First-principles data

compound & functional & result \\
\hline
P_Si in the film at the a-Ti0.50Si0.50/Si interface (sample 1, site 9, neighbors: 6 Ti, 3 Si) & r2SCAN (VASP, relaxed) & segregation energy relative to the bulk -1.00 eV; change in n-type Schottky barrier height 0.04 eV; extra volume due to the impurity atom -0.0684 Å^3 \\
insertion of AlCl into the H3Si–NH2 bond & CCSD(T) at the basis limit & complex binding energy 32.84 kJ/mol; energy of the insertion transition state relative to the free reactants 62.34 kJ/mol; energy of reaction -118.51 kJ/mol \\
B for Si in the film (site 7, with 4 Ti, 2 Ge and 2 Si as neighbours) at a contact of amorphous Ti0.33(Si,Ge)0.67 on Si0.5Ge0.5, sample 4 & DFT (r2SCAN) & extra volume due to the impurity atom -5.34 Å^3; energy left over after taking out the dopant atom 0.0018 eV; absolute residual ΔV after dopant removal 0.23 Å^3 \\
adsorbed oxygen on a single-layer Re skin on Ir(111) (slab strained by +2%) & the mean of r2SCAN and BEEF-vdW & O adatom adsorption energy (1/4 ML) -3.55 eV; differential O adsorption energy from 1/4 to 1/2 ML -3.42 eV; differential O adsorption energy from 1/2 to 1 ML -3.11 eV; ΔΦ at 1/4 ML -0.07 eV; O–surface stretching frequency at 1/4 ML 524 cm-1; energy of interchanging the first and second layers of the O-covered surface 0.33 eV per atom \\
arsenic impurity occupying silicon site 1 in plane 5, surrounded by 4 Si, at an amorphous Ti0.50Si0.50 contact on silicon (sample 17) & HSE06 with spin–orbit coupling & segregation energy relative to the bulk -0.46 eV; change in n-type Schottky barrier height -0.980 eV \\
B hopping along Si⁰-Si³⁺-O at a Si(001)/SiO2 interface, model B (entry 5: Si-Si 2.34 Å, Si-O-Si 137°) with charge +1 & hybrid DFT (HSE06) & site energy difference (final site minus initial site) 1.17 eV \\
a Σ11(113) grain boundary in Cu with O in hole 1 & DFT (r2SCAN) & segregation energy per point defect -0.63 eV; grain boundary energy per unit area -0.6 J/m^2; volume expansion per unit boundary area 0.600 angstrom \\
Si hopping along O-Si⁴⁺-O at a Si(110)/SiO2 interface, model C (around 8: Si-O-Si 133° and 130°) at +3.2% strain & hybrid DFT (HSE06) & formation energy referenced to the atom in crystalline Si 4.35 eV \\